Simulation summary

HSE06 on r2SCAN geometries gives a Zn atom (bonded to 3 O and 1 H; to 4 O without the defect; 1.97 Å from the defect) at an O vacancy holding two H (charge +2; as one H on metal and a hydroxyl; the missing O was bonded to 1 In and 3 Zn; nearest metals Zn at 1.9 Å, In at 1.9 Å, Zn at 2.0 Å, Zn at 3.1 Å and Zn at 3.2 Å) in low-density amorphous InGaZnO4 (4.75 g/cm³) (remark: such values missed their lab check; a learned potential made the glass) a ⁶⁷Zn quadrupole coupling constant (C_Q) of -33.9 MHz.